HSEsol run on CsLuI4 (space group I41/a) finished: total magnetic moment per atom = 0.00 Bohr magnetons per atom
r²SCAN run on TiO2 (titanium dioxide) (space group C2) finished: total magnetic moment per atom = 0.00 Bohr magnetons per atom
GGA-PBE run on AuTaTe3 (space group Cmcm) finished: total magnetic moment per atom = 0.00 Bohr magnetons per atom
r²SCAN run on Ba8Co8O23 (barium cobalt oxide) (space group Amm2) (remark: the magnetic order is undecided) finished: total magnetic moment per atom = 0.06 Bohr magnetons per atom